Simulation summary

## HfTi3CrC5 (R3m)
r²SCAN results
V/N: 10.2 Å³ per atom

## CaMgSn2O6 (Pmn21), cell parameters taken from CaMgTi2O6
B1WC results
calculated bandgap energy: 4.71 eV

## MgPb3Se3Te (Pmm2)
r²SCAN results
remark: doubtful
CBM effective mass: 0.15 m_e

## ScPt2Zn2 (P4/mmm)
HSE06 results
E_form: -0.80 eV/atom

## Sc5SeP4 (R-3m)
MACE-MPA-0 (machine-learned potential) results
C44: 79.25 GPa
Poisson's ratio (Hill): 0.194
longitudinal wave speed c_L in a polycrystal: 6.941 km/s
isotropic aggregate V_S: 4.277 km/s
Θ_D (elastic): 525.5 K

## ZrTiSSe3 (Pm)
rev-vdW-DF2 results
V/N: 22.6 Å³ per atom

## Cu2ZnGaTe4 (I-4), +1% uniaxial strain along [100], other dimensions held
HSEsol results
calculated bandgap energy: 0.00 eV

## YCuTe2 (C2/m)
PBEsol results
remark: doubtful: the gap is so narrow that the bands may be inverted
CBM effective mass: 0.36 m_e

## Zn7Ni (Fm-3m)
SevenNet-0 (machine-learned potential) results
longitudinal wave speed c_L in a polycrystal: 3.812 km/s
isotropic aggregate V_S: 1.098 km/s
Θ_D (elastic): 155.1 K

## Ti4MoCo (Cmmm)
EAM (force field) results
remark: without LO-TO splitting
highest Γ-point phonon frequency: 294 cm⁻¹

## WMoS3Se, sheet
r²SCAN results
calculated minimum vertical band gap: 1.713 eV

## C2H6Hg2O6S2 (C2/c), at 6 GPa
HSE06+D3 results
V/N: 10.5 Å³ per atom